PBE0@PBE gives a (11$\bar{2}$0) slab of trigonal CdZn$_2$Te$_3$ (space group P3m1) (6.5 Å film) a VBM depth below vacuum of 6.06 eV.
GGA-PBEsol predicts that a 2D sheet of Mo$_2$S$_3$Te (remark: doubtful) has a VBM depth below vacuum of 5.05 eV.
PBE+D3 gives a 2D sheet of CdI2-type MgBr$_2$ (space group P$\bar{3}$m1) (1 layer) a VBM depth below vacuum of 7.21 eV.
r²SCAN predicts that the (11-20) surface of CuCrS2 (space group R3m) (6.9 Å film) has a VBM depth below vacuum of 5.16 eV.
PBE0 gives a (11$\bar{2}$0) slab of rhombohedral KYF$_4$ (space group R$\bar{3}$m) (6.0 Å film) a VBM depth below vacuum of 10.16 eV.
GGA-PBE gives a (111) slab of cubic Ca$_2$OsH$_6$ (space group Fm$\bar{3}$m) (8.3 Å film) a VBM depth below vacuum of 3.78 eV.
GGA-PBE gives a (11$\bar{2}$0) slab of rhombohedral Si$_3$C (space group R3m) (3.4 Å film) a VBM depth below vacuum of 5.02 eV.
PBE0@PBE predicts that a (110) film of GaN (about 11 Å thick, with Al for the outermost Ga) has a VBM depth below vacuum of 6.77 eV.
r²SCAN+D3(BJ)-ATM predicts that a (11$\bar{2}$0) slab of rhombohedral RbSbF$_6$ (space group R$\bar{3}$) (7.7 Å film) has a VBM depth below vacuum of 10.20 eV.
In experiments on SnO2 (P42/mnm), the ionisation energy is 8.6 eV. r²SCAN gives a (100) slab of anatase-type SnO$_2$ (8.0 Å film) a VBM depth below vacuum of 7.13 eV.
DFT-LDA gives a (110) slab of diamond cubic Si (space group Fd$\bar{3}$m) (3.8 Å film, hydrogen-capped) a VBM depth below vacuum of 5.24 eV.
HSE06@PBE predicts that a (11$\bar{2}$0) slab of rhombohedral Pb$_2$SSe (space group R$\bar{3}$m) (8.6 Å film) has a VBM depth below vacuum of 5.15 eV.
PBE+D3 gives a 2D sheet of GaTe a VBM depth below vacuum of 5.27 eV.
revPBE+D3(BJ) gives a sheet of In4Te2SeS (space group Pm) (2 layers) a VBM depth below vacuum of 5.18 eV.
GGA-PBE gives a 2D sheet of In$_2$GaSe$_3$ a VBM depth below vacuum of 5.71 eV.
Experiment gives SnS (Pnma) an ionisation energy of 4.71 eV (single crystal, 300 K, XPS). GGA-PBE gives a (110) slab of orthorhombic SnS (space group Pnma) (3.8 Å film) a VBM depth below vacuum of 5.25 eV.
rSCAN predicts that a (001) slab of alpha-cristobalite GeO$_2$ (9.0 Å film) has a VBM depth below vacuum of 8.40 eV.
HSE06@PBE gives a (11$\bar{2}$0) slab of rhombohedral CsBiF$_6$ (space group R$\bar{3}$) (4.1 Å film) a VBM depth below vacuum of 11.24 eV.
r²SCAN+rVV10 gives a 2D sheet of rhombohedral HfSn$_2$S$_6$ (space group R$\bar{3}$) (2 layers) a VBM depth below vacuum of 7.15 eV.
r²SCAN predicts that a (100)-oriented film of Ga$_2$Al$_3$As$_5$ (about 8 Å thick ({110} on the underlying cubic axes)) has a VBM depth below vacuum of 5.49 eV.
PBE+D3 predicts that a sheet of In2GaSe2S (space group Cm) (1 layer) (remark: doubtful) has a VBM depth below vacuum of 5.82 eV.
HSE06@PBE gives a 2D sheet of monoclinic HfSnSe$_4$ (space group C2/m) (1 layer) a VBM depth below vacuum of 6.22 eV.
PBE0@PBE predicts that a (100) slab of tetragonal MgZn$_4$S$_5$ (space group I$\bar{4}$) (12.8 Å film) has a VBM depth below vacuum of 7.21 eV.
GGA-PBE predicts that a (110)-oriented film of ScAlN$_2$ (about 8 Å thick ({100} on the underlying cubic axes)) has a VBM depth below vacuum of 3.51 eV.
optB88-vdW predicts that a (110) slab of zinc-blende SiGe (5.9 Å film, hydrogen-capped) has a VBM depth below vacuum of 4.84 eV.
GGA-PBE gives a 2D sheet of Ga$_4$Se$_3$S (remark: doubtful) a VBM depth below vacuum of 5.86 eV.
PBE+D3 gives a 2D sheet of monoclinic Sb$_4$SeS$_5$ (space group Cm) (3 layers) (remark: doubtful) a VBM depth below vacuum of 5.30 eV.
GGA-PBEsol gives the (11-20) surface of Al2NP (space group P3m1) (8.6 Å film) a VBM depth below vacuum of 5.03 eV.
r²SCAN gives a (110) slab of zinc-blende SnC (10.8 Å film, hydrogen-capped) a VBM depth below vacuum of 4.61 eV.
r²SCAN predicts that a (100) slab of tetragonal HfO$_2$ (space group P4$_2$/nmc) (7.1 Å film) has a VBM depth below vacuum of 6.12 eV.
HSEsol gives a (001) slab of tetragonal CdO (space group P4$_2$/mnm) (7.2 Å film) a VBM depth below vacuum of 6.60 eV.
r²SCAN gives a 2D sheet of monoclinic Hf$_2$SSe$_3$ (space group C2/m) (1 layer) a VBM depth below vacuum of 5.93 eV.